Calculated properties

r²SCAN run on BaCu9Ga4 (I4/mcm, tetragonal) finished: bulk modulus B_0 = 107 GPa
r²SCAN run on Ni6GaSi (P4/mmm) finished: volume per atom = 10.7 A^3/atom
r²SCAN run on CsSm2CuSe4 (Cmcm, orthorhombic) finished: mass density = 5.94 g/cm^3, decomposition energy (negative if stable) = -17 meV atom⁻¹
r²SCAN run on Hf5Ge3B (P63/mcm), (10-10) surface finished: work function = 4.46 eV
r²SCAN run on MnNi6Ge (P4/mmm, tetragonal) finished: shear modulus G = 91 GPa, Young's modulus (Y) = 238 GPa
GGA-PBEsol run on Sc3Se2S2 (C2/m), (201) surface finished: work function = 4.21 eV
r²SCAN run on NaCu2Ga (R-3m, rhombohedral) finished: volume per atom = 19.7 A^3/atom
HSE run on Sr3MgTe4 (P4/mmm, tetragonal) finished: calculated bandgap energy = 2.14 eV
HSE run on Sc2HfO5 (Cmcm, orthorhombic) finished: calculated min. direct gap = 6.69 eV
r²SCAN run on Nb4W2Mo3 (P-3m1) finished: mass density = 11.41 g/cm^3, decomposition energy (negative if stable) = 19 meV atom⁻¹, energy of cohesion = 6.60 eV/atom, D(E_F) = 0.50 per eV per atom
r²SCAN run on Na3Au2Sn (Fmm2, orthorhombic) finished: mass density = 6.91 g/cm^3, decomposition energy (negative if stable) = 26 meV atom⁻¹, D(E_F) = 0.24 per eV per atom
r2SCAN+D4 run on LiC12 (P6/mmm, hexagonal) finished: enthalpy of formation = -0.01 eV/atom
r²SCAN run on AgCuHgSiSe4 (I-4, tetragonal), V_Cu⁰ finished: change in net spin moment caused by a single vacancy = 0.00 μ_B
B3LYP run on CdZn15Ga8O16N8 (P1) finished: calculated bandgap energy = 2.75 eV
GGA-PBEsol run on Zr2AlC MAX phase (10-10) surface finished: work function = 3.46 eV
r2SCAN+D4 run on Tm2Te5 (Cmcm) finished: bulk modulus B_0 = 49 GPa